BiAs3O6 in P212121
functional: r2SCAN+rVV10
weighted surface energy of the Wulff shape: 0.31 J/m2
surface area fraction of the dominant form on the equilibrium crystal shape: 55 %
Wulff shape flatness: 1.38
elongation of the Wulff polyhedron: 1.75
ECS sphericity: 0.81
formation energy of a 5 nm nanoparticle: -1.252 eV per atom